First-principles data

Task: estimate the r²SCAN+rVV10 result for monoclinic C8H20AuClN4O2 [C2/c].
Answer: number of electrons in occupied 2p states per C atom 2.8, C 2p-band center vs. VBM (occupied states) -4.99 eV, number of electrons in occupied 2p states per O atom 4.8, O 2p-band center vs. VBM (occupied states) -3.78 eV, number of electrons in occupied 3p states per Cl atom 5.6 and Cl 3p-band center vs. VBM (occupied states) -1.19 eV

Q: What does r²SCAN give for hexagonal Ca2YZn6 [P6/mmm]?
A: The number of electrons in occupied 4d states per Y atom is 2.6, the barycentre of the filled part of the Y 4d band referenced to the Fermi energy is -1.91 eV, the number of electrons in occupied 3d states per Zn atom is 10 and the barycentre of the filled part of the Zn 3d band referenced to the Fermi energy is -7.29 eV.

Task: estimate the r²SCAN result for rhombohedral Ta4NbSn2 [R-3m].
Answer: number of electrons in occupied 5p states per Sn atom 2.9 and barycentre of the filled part of the Sn 5p band referenced to the Fermi energy -3.77 eV

Task: estimate the r²SCAN+rVV10 result for monoclinic C5H14N2O7Se2V [P2_1].
Answer: number of electrons in occupied 2p states per C atom 2.7, C 2p-band center vs. VBM (occupied states) -6.78 eV, number of electrons in occupied 2p states per O atom 4.7, O 2p-band center vs. VBM (occupied states) -4.22 eV, number of electrons in occupied 4p states per Se atom 2.0 and Se 4p-band center vs. VBM (occupied states) -6.44 eV

Q: What does r²SCAN give for monoclinic Na6ZnSn2 [C2/m]?
A: The number of electrons in occupied 3d states per Zn atom is 10, the Zn 3d-band center vs. VBM (occupied states) is -7.57 eV, the number of electrons in occupied 5s states per Sn atom is 1.7, the Sn 5s-band center vs. VBM (occupied states) is -6.96 eV, the number of electrons in occupied 5p states per Sn atom is 4.1 and the Sn 5p-band center vs. VBM (occupied states) is -1.48 eV.

Q: What does r²SCAN give for orthorhombic Sc3MgGa [Cmcm]?
A: The number of electrons in occupied 3d states per Sc atom is 1.9, the barycentre of the filled part of the Sc 3d band referenced to the Fermi energy is -1.18 eV, the number of electrons in occupied 4s states per Ga atom is 1.3, the barycentre of the filled part of the Ga 4s band referenced to the Fermi energy is -6.42 eV, the number of electrons in occupied 4p states per Ga atom is 3.1 and the barycentre of the filled part of the Ga 4p band referenced to the Fermi energy is -2.12 eV.

Task: estimate the r²SCAN result for orthorhombic YSc2PtGa3Ge2 [Amm2].
Answer: number of electrons in occupied 4s states per Ga atom 1.1, barycentre of the filled part of the Ga 4s band referenced to the Fermi energy -7.43 eV, number of electrons in occupied 4p states per Ga atom 2.3, barycentre of the filled part of the Ga 4p band referenced to the Fermi energy -4.20 eV, number of electrons in occupied 4s states per Ge atom 1.3 and barycentre of the filled part of the Ge 4s band referenced to the Fermi energy -9.35 eV

Q: What does r²SCAN give for Ta4VSi3 [I4/mcm]?
A: The number of electrons in occupied 5d states per Ta atom is 4.2, the barycentre of the filled part of the Ta 5d band referenced to the Fermi energy is -2.71 eV, the number of electrons in occupied 3d states per V atom is 4.0, the barycentre of the filled part of the V 3d band referenced to the Fermi energy is -1.81 eV, the number of electrons in occupied 3p states per Si atom is 2.9 and the barycentre of the filled part of the Si 3p band referenced to the Fermi energy is -4.08 eV.

Task: estimate the r²SCAN+rVV10 result for orthorhombic metaarsenous acid [Pna2_1].
Answer: number of electrons in occupied 2p states per O atom 4.9 and O 2p-band center vs. VBM (occupied states) -3.63 eV

Task: estimate the r²SCAN+U result for monoclinic BaVWO6 [C2].
Answer: number of electrons in occupied 2p states per O atom 4.9 and O 2p-band center vs. VBM (occupied states) -3.65 eV

Task: estimate the r²SCAN result for La2AlSn [P21/m].
Answer: number of electrons in occupied 5d states per La atom 2.1, barycentre of the filled part of the La 5d band referenced to the Fermi energy -1.45 eV, number of electrons in occupied 4f states per La atom 0.1, barycentre of the filled part of the La 4f band referenced to the Fermi energy -1.19 eV, number of electrons in occupied 3p states per Al atom 2.2 and barycentre of the filled part of the Al 3p band referenced to the Fermi energy -1.58 eV

Q: What does r²SCAN+U give for Tl3AgPu2O9 [P-3m1]?
A: The number of electrons in occupied 6d states per Pu atom is 1.7, the Pu 6d-band center vs. VBM (occupied states) is -4.20 eV, the number of electrons in occupied 5f states per Pu atom is 4.7, the Pu 5f-band center vs. VBM (occupied states) is -2.38 eV, the number of electrons in occupied 2p states per O atom is 4.5 and the O 2p-band center vs. VBM (occupied states) is -2.58 eV.

Task: estimate the r²SCAN result for monoclinic U2NpN6 [C2/m].
Answer: number of electrons in occupied 5f states per Np atom 3.7, Np 5f-band center vs. VBM (occupied states) -1.93 eV, number of electrons in occupied 2p states per N atom 3.5 and N 2p-band center vs. VBM (occupied states) -3.10 eV

Task: estimate the r²SCAN result for FrSbF6 [R-3].
Answer: number of electrons in occupied 5s states per Sb atom 0.6, Sb 5s-band center vs. VBM (occupied states) -6.39 eV, number of electrons in occupied 5p states per Sb atom 0.8, Sb 5p-band center vs. VBM (occupied states) -3.25 eV, number of electrons in occupied 2p states per F atom 5.6 and F 2p-band center vs. VBM (occupied states) -1.16 eV

Task: estimate the r²SCAN+U result for cubic K4UTa3O12 [Im-3m].
Answer: number of electrons in occupied 5d states per Ta atom 2.3, Ta 5d-band center vs. VBM (occupied states) -4.34 eV, number of electrons in occupied 2p states per O atom 4.9 and O 2p-band center vs. VBM (occupied states) -3.04 eV

Task: estimate the r²SCAN result for orthorhombic CeNiGa [Pnma].
Answer: number of electrons in occupied 4s states per Ga atom 1.2, barycentre of the filled part of the Ga 4s band referenced to the Fermi energy -6.52 eV, number of electrons in occupied 4p states per Ga atom 2.1 and barycentre of the filled part of the Ga 4p band referenced to the Fermi energy -2.28 eV